- cyclo[C(CCH2)CHCHCHCH] adsorbed on Ru/Si-terminated CsCl-type RuSi(110) precovered with 14.4 Si per nm², 0.97 nm² cell: r2SCAN+rVV10//rev-vdW-DF2 (remark: the same calculation in rev-vdW-DF2 missed its lab check on clean surfaces) chemisorption or physisorption energy (negative if bound) -2.69 eV, shift in adsorption energy vs. the clean surface (positive if weaker) 0.20 eV
- SiMe3(NMe2) adsorbed on bare tetragonal SrTiO3(001), TiO2-ended, coverage 0.83 per nm², intact: RPBE-D3//r2SCAN+rVV10 (remark: not checked against measurements; the real surface's reconstruction is left out; at best metastable, as a reacted form is lower in r2SCAN+rVV10) E_slab+ads − E_slab − E_ads,free -1.66 eV
- Ni(iPr-amd)2 adsorbed on Ni/Si-terminated NiSi(111) precovered with 2.6 H per nm², 1.54 nm² cell, iPr-amd: N,N'-diisopropylacetamidinate: optB88-vdW//rev-vdW-DF2 (remark: the same calculation in rev-vdW-DF2 missed its lab check on clean surfaces; the layer rearranges into a higher form than its reference, and a lower one may exist) chemisorption or physisorption energy (negative if bound) -3.78 eV
- SiMe3(NMe2) adsorbed on α-cristobalite SiO2(101) with 4.9 OCH3 per nm², coverage 0.61 per nm², intact: RPBE-D3//r2SCAN+rVV10 (remark: not checked against measurements; at best metastable, as a reacted form is lower in r2SCAN+rVV10) E_slab+ads − E_slab − E_ads,free -0.44 eV